First-principles data

When MgO in the rock-salt structure with Be occupying 2 of the 16 Mg sites in the cell (Cm structure, one quasi-random supercell, no external stress, pseudo-cubic axes a, b, c from shortest to longest) is calculated with PBEsol on r²SCAN+rVV10 geometries (remark: not checked against measurements), the site-averaged aa component of the Be Born effective charge tensor is 1.93 e, the average Born effective charge of Be along the b axis is 1.93 e, the avg. Be Born effective charge (BEC, cc component) is 1.98 e, the site-averaged aa component of the Mg Born effective charge tensor is 1.97 e, the average Born effective charge of Mg along the b axis is 1.97 e and the avg. Mg Born effective charge (BEC, cc component) is 1.96 e.